Computed values

compound & functional & remark & log K for binding at 25 °C \\
\hline
[NiF(H$_{2}$O)$_{5}$]⁺ + F⁻ ⇌ [NiF$_{2}$(H$_{2}$O)$_{4}$] + H$_{2}$O in water & PBE0-D3(BJ)/SMD//B3LYP-D4 with 12 explicit outer waters & the same calculation in ωB97M-V/SMD missed its lab check; the method's mean absolute error on like measurements is 2.2 log units & -1.7 \\